DFT results

We ran rVV10 on 1T-NbTe₂ (+0.75% uniaxial strain along [11-20]) and found that its DOS near EF (about ±0.2 eV) is 0.724 states/eV per atom, its average Fermi velocity is 4.046 10⁵ m/s, its E_strain is 0.385 meV atom⁻¹ and its uniaxial normal stress (compression negative) is 0.589 GPa.
We ran DFT (r2SCAN) on Al₄SnO₈ (C2/m) and found that its frequency of the lowest Γ-point optical mode (negative values denote imaginary frequencies) is 146.9 cm-1, its ⟨ε∞⟩ is 3.059 and its mean long-wavelength refractive index is 1.749.
We ran hybrid DFT (HSE06) on Mg₂RuGa₃ (R-3m) (-3% biaxial strain in the (0001) plane) and found that its frequency of the lowest Γ-point optical mode (negative values denote imaginary frequencies) is 55.97 cm-1.
When Al₂Ga₂SbAs₃ (Pmm2) (-0.75% biaxial strain in the (001) plane) is calculated with DFT (r2SCAN), the E_strain is 0.971 meV atom⁻¹ and the average of the two in-plane principal stresses (tension taken as positive) is -0.862 GPa.
We ran DFT (LDA) on zinc-blende MgSe (F-43m) and found that its cell volume per atom is 25.4 Å³/atom.
We ran DFT (r2SCAN) on Cu₂GaAlO₄ (Pmma) and found that its heat of formation is -1.89 eV/atom.
We ran hybrid DFT (HSE06) on Ti₅Co (Cmmm) and found that its frequency of the lowest Γ-point optical mode (negative values denote imaginary frequencies) is 68.88 cm-1.
When Sc₂Te (P6₃/mmc) is calculated with DFT (r2SCAN), the theoretical band gap is 0.00 eV.